DFT results

We ran derived from AMSET without the carriers' screening of phonons (r²SCAN's bands fitted to HSE06's, with spin-orbit coupling), and from the phonons' Boltzmann equation (r²SCAN+rVV10) on Te3S [P3121] (temperature: 300) and found that its maximum n-type thermoelectric figure of merit at 600 K (κL scaled from 300 K) is 1.16. We ran derived from AMSET without the carriers' screening of phonons (r²SCAN's bands fitted to HSE06's, with spin-orbit coupling), and from the phonons' Boltzmann equation (r²SCAN+rVV10) on BaCu2SnTe4 [P3121] (temperature: 600, bands: hse06, carriers: electrons, doping: 19) and found that its maximum n-type thermoelectric figure of merit at 600 K (κL scaled from 300 K) is 1.01.